formula	space group	method	density of states within about 0.2 eV of the Fermi level [states/eV per atom]	shear modulus (Hill average) [GPa]	Young's modulus (Hill average) [GPa]	elastic constant C11 [GPa]	elastic constant C12 [GPa]	elastic constant C13 [GPa]
RhGa2Al6	P-62m	GGA-PBEsol	0.270	43.10	111.7	180.3	55.31	69.98